trigonal Ta2N (P-3m1, #164) by PBEsol + non-self-consistent spin-orbit coupling on rescaled r2SCAN geometries (remark: not checked against measurements) → bulk ballistic conductance per area at 300 K (along [1-100]) 0.659 ×10¹⁵ S/m²